BF5Ni (C2/c) by r2SCAN+U → specific heat at constant volume at 298 K 0.759 J/g·K
chalcopyrite As2SiZn by r²SCAN → specific heat at constant volume at 298 K 0.368 J/g·K
inverse perovskite BaF3Li by r²SCAN → specific heat at constant volume at 298 K 0.542 J/g·K
H7Mg2Sm (P41212) by r²SCAN → specific heat at constant volume at 298 K 0.533 J/g·K
Ni(C2H8N2)(C2O4) (C2/m) by r2SCAN+rVV10 → specific heat at constant volume at 298 K 0.936 J/g·K
MgZnSeS (R3m) by r²SCAN → specific heat at constant volume at 298 K 0.453 J/g·K
GeO6Ta2 (Cc) by r²SCAN → specific heat at constant volume at 298 K 0.324 J/g·K
Pt2Se3Tl (P-3m1) by r²SCAN → specific heat at constant volume at 298 K 0.172 J/g·K
F6NiZr (R-3) by r2SCAN+U → specific heat at constant volume at 298 K 0.634 J/g·K
rutile F2Ni (P42/mnm) by r2SCAN+U → specific heat at constant volume at 298 K 0.645 J/g·K
orthorhombic O5TiY2 (Pnma) by r²SCAN → specific heat at constant volume at 298 K 0.501 J/g·K
AsBa2SbZn (P21/m) by r2SCAN+rVV10 → specific heat at constant volume at 298 K 0.226 J/g·K